Computed values

HISS run on CdRhF6 (R-3, no. 148) finished: calculated Eg = 3.54 eV
HISS run on CaLa2SiN (P4/mmm, no. 123) finished: calculated Eg = 0.00 eV
r2SCAN run on hcp Au (P63/mmc), +0.5% uniaxial strain along [11-20] finished: calculated Eg = 0.00 eV [measured: unstrained Au (Fm-3m): band gap 0 eV (a metal, no gap)]
B1WC run on AlB3N4 (P-4m2), +2.4% biaxial strain in the (001) plane finished: calculated Eg = 4.44 eV